Calculations on trigonal Ru3TiAl2 [P-3m1] with PBEsol yield a calculated energy band gap of 0.00 eV. Calculations on CsIrTe2 [R-3m] with SevenNet-l3i5 (machine-learned potential) (remark: without LO-TO splitting) yield a highest Γ-point phonon frequency of 155 1/cm.